First-principles data

Crystal; Case; Functional; Result
gaseous SeEtCl; -; PBE0-D3(BJ); "dipole moment 2.41 D; energy of the highest occupied molecular orbital -6.50 eV; computed energy difference between the LUMO and the HOMO 4.59 eV; E_ZPE 176.1 kJ/mol; absolute entropy at 298 K (standard state) 336 J/(mol K); ω of the strongest IR band (harmonic) 3051 cm-1"
gaseous MoF6; from the crystal with space group Pnma, 4 formula units per primitive cell; rev-vdW-DF2; "dipole moment 0.00 D; harmonic frequency of the softest vibrational mode 122 cm-1; Mo-F bond length (avg.) 1.847 Å"